Simulation summary

loss of a C atom from CCCC* to the Si-terminated CoSi2(111) surface, leaving CCC* + C* by rev-vdW-DF2 (remark: this method missed its lab check; the surface itself rearranges; the saddle has no imaginary mode on a rigid slab) → transition-state energy relative to the adsorbed reactant 1.79 eV
the reaction Al(CH3CH(CH2)CH3)* → Al* + CH3CH(CH2)CH3* on Al/Ni-terminated NiAl(110) by r2SCAN+rVV10//rev-vdW-DF2 (remark: the same calculation in rev-vdW-DF2 missed its lab check; the saddle has no imaginary mode on a rigid slab) → transition-state energy relative to the adsorbed reactant 1.65 eV
reaction Ru(Me-amd)2(CO)2* → Ru(Me-amd)2(CO)* + CO* on Ru(0001) precovered with 12.6 Si per nm², 1.59 nm² cell, Me-amd: N,N'-dimethylacetamidinate by r2SCAN+rVV10//rev-vdW-DF2 (remark: the same calculation in rev-vdW-DF2 missed its lab check on clean surfaces' barriers; the surface itself rearranges; an adsorbed state may be short-lived; the layer has a lower arrangement that the search missed; the layer rearranges into a lower form than its reference; the search may have missed a lower arrangement of the layer; DFT didn't follow the whole path) → transition-state energy relative to the adsorbed reactant 0.22 eV
the reaction SiHF3* → SiHF2* + F* on Si-terminated C54-TiSi2(111) by r2SCAN+rVV10//rev-vdW-DF2 (remark: the same calculation in rev-vdW-DF2 missed its lab check; a pose with a barely broken bond is lower; a lower path, on which other bonds change too, may exist) → transition-state energy relative to the adsorbed reactant 1.23 eV
CH3N(a) → CH2N(a) + H(a) on the Si-terminated (110) face of Mo3Si by r2SCAN+rVV10//rev-vdW-DF2 (remark: the same calculation in rev-vdW-DF2 missed its lab check) → transition-state energy relative to the adsorbed reactant 0.89 eV
the reaction CuCl* → Cu* + Cl* on Al-terminated θ-CuAl2(001) precovered with 2.7 Al per nm², 1.46 nm² cell by optB88-vdW//rev-vdW-DF2 (remark: the same calculation in rev-vdW-DF2 missed its lab check on clean surfaces' barriers; the surface itself rearranges; an adsorbed state may be short-lived; the saddle has no imaginary mode on a rigid slab) → transition-state energy relative to the adsorbed reactant 0.04 eV
the reaction SiCl3I* → SiCl2I* + Cl* on Si-terminated tetragonal MoSi2(112) by optB88-vdW//rev-vdW-DF2 (remark: the same calculation in rev-vdW-DF2 missed its lab check) → transition-state energy relative to the adsorbed reactant 0.60 eV, transition-state energy referenced to the vapor-phase reactant -0.03 eV
the reaction SiH(CH3)2* → Si(CH3)2* + H* on Ni(111) by optB88-vdW//rev-vdW-DF2 (remark: the same calculation in rev-vdW-DF2 missed its lab check) → transition-state energy relative to the adsorbed reactant 0.02 eV
B2(ads) → 2 B(ads) on mixed-terminated (Al/Sc) Al3Sc(111) by optB88-vdW//rev-vdW-DF2 (remark: the same calculation in rev-vdW-DF2 missed its lab check; the surface itself rearranges; an adsorbed atom has sunk below the surface; the saddle has no imaginary mode on a rigid slab) → transition-state energy relative to the adsorbed reactant 2.67 eV
the reaction Ti(NH3)Br4* → TiBr4* + NH3* on N/Ti-terminated TiN(100) by rev-vdW-DF2 (remark: this method missed its lab check; only an estimate, as no saddle converged) → transition-state energy relative to the adsorbed reactant 0.80 eV
the reaction CCO* → CO* + C* on Mo(110) by optB88-vdW//rev-vdW-DF2 (remark: the same calculation in rev-vdW-DF2 missed its lab check) → transition-state energy relative to the adsorbed reactant 0.79 eV
reaction Ir(acac)(CO)2* → Ir(acac)(CO)* + CO* on Ir(111) precovered with 1.2 acac per nm², 1.61 nm² cell, acac: acetylacetonate by rev-vdW-DF2 (remark: this method missed its lab check on clean surfaces' barriers) → transition-state energy relative to the adsorbed reactant 0.53 eV, transition-state energy referenced to the vapor-phase reactant -2.21 eV, transition-state energy relative to that on the clean surface, both referenced to the gas phase 0.35 eV
the reaction SiH3OH* → SiH2OH* + H* on W(110) by rev-vdW-DF2 (remark: this method missed its lab check; it probably has a faster way to split) → transition-state energy relative to the adsorbed reactant 0.03 eV, transition-state energy referenced to the vapor-phase reactant -2.80 eV
CH3CCHC(CH2)O(a) → CH3CCHCCH2(a) + O(a) on the Si-terminated (111) face of NiSi2 by optB88-vdW//rev-vdW-DF2 (remark: the same calculation in rev-vdW-DF2 missed its lab check; the barrier may be too low, as DFT didn't follow the whole path) → transition-state energy relative to the adsorbed reactant 0.82 eV
breakdown of CoH(PF3) already adsorbed on cobalt (0001) into CoH* and PF3* by RPBE//rev-vdW-DF2 (remark: a ligand is bound by another atom than usual) → transition-state energy relative to the adsorbed reactant 0.47 eV
reaction (Cp)* → cyclo[CCHCHCHCH]* + H* on N-terminated ε-TaN(10-11) by r2SCAN+rVV10//rev-vdW-DF2 (remark: the same calculation in rev-vdW-DF2 missed its lab check) → transition-state energy relative to the adsorbed reactant 0.83 eV
H-elimination step cyclo[CH(SiH2)CHCHCHCH]* → cyclo[CH(SiH)CHCHCHCH]* + H* on a NiSi(111) slab with Ni/Si termination by rev-vdW-DF2 (remark: this method missed its lab check; the surface itself rearranges; a lower path, on which other bonds change too, may exist) → transition-state energy relative to the adsorbed reactant 0.46 eV
loss of a C atom from CHC* to the Al-terminated Al3Ta(110) surface, leaving CH* + C* by optB88-vdW//rev-vdW-DF2 (remark: the same calculation in rev-vdW-DF2 missed its lab check; the saddle has no imaginary mode on a rigid slab) → transition-state energy relative to the adsorbed reactant 1.06 eV
surface step H2O(ads) → OH(ads) + H(ads) on CsCl-structured RuSi(110) with mixed Ru/Si termination by rev-vdW-DF2 (remark: this method missed its lab check) → transition-state energy relative to the adsorbed reactant 0.83 eV, transition-state energy referenced to the vapor-phase reactant 0.39 eV
breakdown of SiCl3CH3 already adsorbed on copper (111) into CH3* and SiCl3* by r2SCAN+rVV10//rev-vdW-DF2 (remark: the same calculation in rev-vdW-DF2 missed its lab check; a lower path, on which other bonds change too, may exist; only an estimate, as no saddle converged; further bonds break past the saddle) → transition-state energy relative to the adsorbed reactant 1.23 eV, transition-state energy referenced to the vapor-phase reactant 0.69 eV
SiH3(a) → SiH2(a) + H(a) on the Si-terminated (10-12) face of NbSi2 by r2SCAN+rVV10//rev-vdW-DF2 (remark: the same calculation in rev-vdW-DF2 missed its lab check) → transition-state energy relative to the adsorbed reactant 0.20 eV
the reaction Ti(CH3CH(CH2)CH3)CpCl2* → Ti(CH3C(CH2)CH3)CpCl2* + H* on Al-terminated Al3Ti(110) by RPBE//rev-vdW-DF2 (remark: the barrier may be too low, as DFT didn't follow the whole path; the top lies below the separated reactants or products) → transition-state energy relative to the adsorbed reactant 0.57 eV
CH2N(ads) → HCN(ads) + H(ads) on HfN(100) with mixed Hf/N termination by optB88-vdW//rev-vdW-DF2 (remark: the same calculation in rev-vdW-DF2 missed its lab check; the program warned about an electronic state) → transition-state energy relative to the adsorbed reactant 0.55 eV
CH3CHC(ads) → CH2CHC(ads) + H(ads) on HfSi(210) (Si termination, b < c < a setting) by RPBE//rev-vdW-DF2 → transition-state energy relative to the adsorbed reactant 0.76 eV
CH2N_ad → CH2_ad + N_ad on Al-terminated γ-TiAl (110) by RPBE//rev-vdW-DF2 → transition-state energy relative to the adsorbed reactant 1.36 eV
CH2NH_ad → CHNH_ad + H_ad on PtSi (011) (Si-terminated, axes b < a < c) by r2SCAN+rVV10//rev-vdW-DF2 (remark: the same calculation in rev-vdW-DF2 missed its lab check) → transition-state energy relative to the adsorbed reactant 1.18 eV, transition-state energy referenced to the vapor-phase reactant -1.16 eV
reaction cyclo[CH(Si)CHCHCHCH]* → (Cp)* + Si* on Co/Si-terminated CoSi(100) by r2SCAN+rVV10//rev-vdW-DF2 (remark: the same calculation in rev-vdW-DF2 missed its lab check; the slab's lower magnetic state isn't used) → transition-state energy relative to the adsorbed reactant 0.38 eV
dissociation of adsorbed Hacac into adsorbed acac and H on Rh(211), Hacac: acetylacetone (enol), acac: acetylacetonate by RPBE//rev-vdW-DF2 → transition-state energy relative to the adsorbed reactant 0.92 eV, transition-state energy referenced to the vapor-phase reactant 0.43 eV
CHOH(a) → COH(a) + H(a) on the Si-terminated (10-12) face of TaSi2 by rev-vdW-DF2 (remark: this method missed its lab check; the surface itself rearranges) → transition-state energy relative to the adsorbed reactant 0.67 eV
reaction cyclo[CH(SiH3)CHCHCHCH]* → cyclo[CH(SiH2)CHCHCHCH]* + H* on Si-terminated TiSi(210) (axes b < c < a) by RPBE//rev-vdW-DF2 → transition-state energy relative to the adsorbed reactant 0.37 eV, transition-state energy referenced to the vapor-phase reactant 0.03 eV